CrAlP₂O₂N₄ in #8 was studied in DFT (r2SCAN), where its bulk modulus equals 244 GPa.
Within r2SCAN+U, Cu3O2(BO3) in P21/c is found to have a bulk modulus of 79 GPa.
Mg₂DyS₃ in #164 was studied in r2SCAN+rVV10, where its bulk modulus equals 88 GPa.
MgHfN2 in R-3m was studied in DFT (r2SCAN), where its bulk modulus equals 197 GPa.
Within r2SCAN+U, Cu₄O₃ in #141 is found to have a bulk modulus of 137 GPa.
Within DFT (r2SCAN), Be₄Ni₅Si₂ in #164 is found to have a bulk modulus of 188 GPa.
Within r2SCAN+U, PtCuO₂ in #53 is found to have a bulk modulus of 183 GPa.
Within DFT (r2SCAN), MoAc₂SrO₆ in #14 is found to have a bulk modulus of 130 GPa.
Within r2SCAN+rVV10, TaK₂CsTe₄ in #62 is found to have a bulk modulus of 15 GPa.
Within r2SCAN+rVV10, ZrScN₂ in #166 is found to have a bulk modulus of 241 GPa.
Within r2SCAN+rVV10, Tl₂GeS₄ in #14 is found to have a bulk modulus of 22 GPa.
PtPd₂Ta in #139 was studied in DFT (r2SCAN), where its bulk modulus equals 248 GPa.
AlMg₂Y₂LiB₁₂ in #25 was studied in DFT (r2SCAN), where its bulk modulus equals 165 GPa.
Within DFT (PBEsol), Nb2AlSiAs2 in P-4m2 is found to have a bulk modulus of 155 GPa.
Ra3La(BO3)3 in R-3 was studied in DFT (r2SCAN), where its bulk modulus equals 65 GPa.
La4Nb4W5O27 in P-3c1 was studied in DFT (r2SCAN), where its bulk modulus equals 188 GPa.
Within DFT (r2SCAN), Cs₂TiSnW₂O₁₆As₂ in #143 is found to have a bulk modulus of 18 GPa.
Within DFT (r2SCAN), ZnIr₅NiLi₃ in #8 is found to have a bulk modulus of 191 GPa.
Within DFT (r2SCAN), BeCu₂SiS₄ in #31 is found to have a bulk modulus of 92 GPa.
B₄As₃P in #121 was studied in DFT (r2SCAN), where its bulk modulus equals 148 GPa.
Within DFT (r2SCAN), CuIn5S8 in F-43m is found to have a bulk modulus of 76 GPa.
Within DFT (r2SCAN), Ni₇LiO₈ in #65 is found to have a bulk modulus of 198 GPa.
Within r2SCAN+rVV10, Rb₄Hf₂O₂F₁₀ in #58 is found to have a bulk modulus of 46 GPa.
Within DFT (r2SCAN), Ca2Mg(CO3)3 in P212121 is found to have a bulk modulus of 62 GPa.